At the HSE06 ΔSCF level, an N atom (bonded to 2 Si at 1.74 to 1.75 Å and 1 Al at 1.90 Å; 0.0 Å from the defect's centre; 1.1 Å into the amorphous Si3N4 from the interface at the metal face (0001) of Al0.25Ga0.75N) at an N dangling bond (backed by two Si and one Al) (charge -1; 1.1 Å into the amorphous Si3N4 from the interface at the metal face (0001) of Al0.25Ga0.75N) in a stack of Si3N4 on the polar planes of Al0.25Ga0.75N (remark: atoms' shifts narrowly missed their lab check; one small model of the interface; includes this model's interface dipole) shows a core-level N 1s binding-energy shift (relative to the mean line inside the Al0.25Ga0.75N without the defect) of -1.12 eV.
At the DD-PBE0 on HSE06 geometries level, a nearest-neighbor Ti_Si–H_i pair in 4H-CSi (polytype: 4H, site: Si (k), charge: 0, electron spin: 1/2, symmetry: ~Cs) (remark: this charge is never the stable one) shows a net spin on all the C atoms of 0.12 electrons, a net spin on all the H atoms of 0.05 electrons, a net spin on all the Si atoms of 0.11 electrons and a net spin on all the Ti atoms of 0.72 electrons.
At the r2SCAN-D4//ωB97X-D3(BJ) level, gaseous Ni(OH)(hfac) (name: (hexafluoroacetylacetonato)(hydroxo)nickel) (remark: not checked against measurements) shows a vertical electron affinity of 2.08 eV, an adiabatic electron affinity of 2.16 eV and an anion vertical detachment energy of 2.57 eV.
According to r2SCAN+rVV10, the band of the rock of CH3 bonded to Si (mixed with the antisymmetric Si-C stretch of CH3 bonded to Si; the 2nd highest in wavenumber of 3 such; 2 modes per cell) at the reacting site before the step O-SiMe3* + HfCl4 → O-HfCl3* + SiMe3Cl (earlier: SiMe3(NMe2) binds at O-H and loses NMe2 as HNMe2) on Q³ α-cristobalite SiO2(101) surface (4.9 SiOH nm⁻²) (cell covering 1.6 square nanometres) (remark: such values missed their lab check in r2SCAN+rVV10) has a harmonic wavenumber (intensity-weighted mean) of 763 cm-1 and a harmonic wavenumber with D in place of H of 622 cm-1.
According to RPBE//rev-vdW-DF2, the reaction Hf(CH3)(NH3)Cp2* → Hf(NH3)Cp2* + CH3* on Hf/N-terminated HfN(100) (remark: only an estimate, as no saddle converged) has an activation barrier from the adsorbed reactant of 0.33 eV.
According to r2SCAN molecular dynamics, one impact of a neutral 25 eV Ar atom on amorphous Al2O3 bearing F, in a rearranged configuration (incident at 90° to the surface plane, undeflected path 0.41 Å from Al and 1.94 Å from O, respectively 1.6 and 0.8 Å beneath the highest host atom, depth positive below that atom, target temperature 0 K) (remark: one trajectory, not a mean; a learned potential made the glass) has a kinetic energy of the projectile (at 55.7 fs) of 1.36 eV, a kinetic energy of the projectile (at 80.2 fs) of 1.45 eV, a kinetic energy of the projectile (at 103.1 fs) of 1.48 eV, a kinetic energy of the projectile (at 126.6 fs) of 1.52 eV, a kinetic energy of the projectile (at 174.5 fs) of 1.53 eV and a kinetic energy of the projectile (at 198.5 fs) of 1.53 eV.
According to optB86b-vdW on r2SCAN geometries, Os_N in NV2 (P-31m) (lowest of the nonequivalent sites, elemental-reference or zero-vacancy-energy bounds for the rich limits, equilibrium with other compounds disregarded) (remark: not checked against measurements) has a solution energy (V-rich, Os from bulk Os) of 3.90 eV and a solution energy (N-rich, Os from bulk Os) of 7.18 eV.
At the HSE level, a nearest-neighbor S_P–V_In pair in zinc-blende InP (charge 0, spin 1, about Cs symmetry, nucleus: In with 4 P at 2.54 to 2.57 Å, 2.56 Å from the atom with the most spin, mean of 2 alike) (remark: the ground state is unsure) shows a net spin on the atom (in its Voronoi cell) of 0.003 electrons, a net s spin on the atom (in its PAW sphere) of -0.004 electrons, a net p spin on the atom (in its PAW sphere) of -0.006 electrons and a net d spin on the atom (in its PAW sphere) of 0.009 electrons.
At the r²SCAN level, Nb migration along a Σ3 [1-10](112) symmetric tilt boundary of bcc-Mo (remark: this method missed its lab check) shows a segregation energy from its most stable site in bulk Mo (negative if bound) of 0.04 eV.
According to GGA-PBEsol, the band of the rock of SiH3 bonded to Si (mixed with the motion of the slab's own bonds; Si-Cl stretch of Cl bonded to Si; 2 modes per cell) at the reacting site after the step SiH3Cl(g) → SiH3* + Cl* (at the two atoms of one dimer (bare Si and bare Si)) on otherwise H-covered Si(001)-2×1 (2.4 nm² cell) (remark: not checked against measurements; the product may have lower forms; rough, from few k-points) has an infrared intensity (per cell, summed over both in-plane directions) of 29 km/mol.
At the LAK on r2SCAN geometries level, an O atom (bonded to 2 In and 2 Zn; 2.55 Å from the defect) at an O vacancy (charge 0; the missing O was bonded to 4 In; nearest metals In at 1.4 Å, In at 2.0 Å, In at 2.4 Å, In at 2.8 Å and Zn at 3.7 Å) in non-crystalline In-Zn oxide of metal composition In:Zn = 2:1 (remark: such values missed their lab check; a learned potential made the glass) shows a quadrupole coupling C_Q of ¹⁷O of 2.64 MHz.
At the rev-vdW-DF2 level, an ordered monolayer of the carboxylic acid C13H10O2 (R-COOH → RCOO* + ½ H2, R = biphenyl-4-yl) on bare Au(111) (4.58 molecules per nm², 2 per cell) (remark: without the herringbone reconstruction) shows a mean number of bonds to the surface of 2 per molecule and a mean bond length from the molecule's O to the surface's Au of 2.24 Å.
According to HSE06 on r2SCAN geometries, an O atom (bonded to 1 In, 1 Ga and 1 Zn; to 1 In, 1 Ga and 2 Zn without the defect; 3.19 Å from the defect) at an O vacancy (charge +2; the missing O was bonded to 2 Ga and 1 Zn; nearest metals Ga at 1.9 Å, Zn at 2.3 Å, Ga at 2.6 Å, Zn at 3.2 Å and Zn at 3.2 Å) in a-InGaZnO (In:Ga:Zn = 1:2:1) (remark: such values missed their lab check; a learned potential made the glass) has a quadrupole coupling C_Q of ¹⁷O of 3.55 MHz.
At the PBE0-D3(BJ)//ωB97X-D3(BJ) level, the gas-phase oxidative addition RhCl(CO) + HF → RhHClF(CO) (remark: the same calculation in ωB97M-V missed its lab check on activation energies) shows an activation enthalpy at 298 K (from separated reactants, triplet path) of 144.7 kJ/mol.
According to r2SCAN+rVV10, a 3-atom Ti cluster on the bare, p(2×2)-reconstructed Ge(100) surface with buckled dimers (most stable structure found, including reactions with the surface) (remark: an atom lies within the surface; it reacts with the surface, and a lower structure may well be missing) has a shortest Ti-Ti distance within the cluster of 2.69 Å, a shortest distance to a surface Ge atom of 2.50 Å, a net Bader charge on the cluster of 3.44 e, a net Hirshfeld spin moment on the cluster of 1.8 μB and an adhesion energy against the free cluster frozen in this shape (positive if bound) of 11.99 eV.
At the r2SCAN+rVV10 level, one Kr atom in organosilicate glass (SiCOH) with one methyl group to each Si (modelled as Si22C22O33H66) (at one cell's lowest site, centred 2.41 Å from the nearest atom of the undisturbed glass, closest contact Kr to H 2.82 Å, at rest) (remark: the glass is a bond-switching model) shows a harmonic wavenumber of the guest with the glass held still (highest mode) of 60 cm-1, a harmonic wavenumber of the guest with the glass held still (2nd highest mode) of 60 cm-1 and a harmonic wavenumber of the guest with the glass held still (3rd highest mode) of 50 cm-1.